Calculations on Ba2ZrMnO6 [Fm-3m, #225] with HSE (remark: not the ground state) yield a Poisson's ratio (Hill average) of 0.233, a longitudinal speed of sound in a polycrystal of 7.032 km/s, a transverse speed of sound in a polycrystal of 4.148 km/s and an elastic Debye temperature of 581.6 K. With optB88-vdW, we obtain for the (11-20) surface of CaZnSbH [R-3m] (6.5 Å film) a calculated smallest direct gap of 1.152 eV.